Computed values

Q: What does r²SCAN molecular dynamics give for a PKA on the Sb sublattice of AlSb (aluminum antimonide) (space group F-43m) (4-fold coordinated by Al, 144 atoms in the cell, 0 K, knock-on direction ≈3° from [111] and 68° from an outward bond vector, Al atom 4.6 Å ahead and 2.3 Å off that line, one run with recoil energy 13.1 eV)?
A: The final N_vac(Al) is 1, the final N_vac(Sb) is 0.00, the number of surviving interstitials, off-site atoms and antisites is 2, the like-atom replacement count is 0.00 and the final PKA displacement is 5.2 angstrom.